Within PBEsol, Sn substituting for Al in Ga3AlP3Sb in Amm2 (1 in 4) is found to have a substitution energy of 1.5 eV.
Within SevenNet-l3i5 (machine-learned potential), a neutral Cu vacancy (4-fold site) in Ca2LaCu4Si4 in Immm (33-atom cell, from the pure elements) is found to have a formation energy of 1.1 eV.
Within HSE06, In3Ga3Al2P2As6 in C2 (remark: doubtful: it includes the strain energy of another functional's geometry) is found to have an energy of mixing from In3AlPAs3 and Ga3AlPAs3 in the Pmm2 structure of 7.263 meV/atom.
AgCuIn2TeS3 in Cm was studied in r2SCAN, where its energy of mixing from AgCuIn2S4 and AgCuIn2Te4 in the I-42m structure equals 22.61 meV/atom.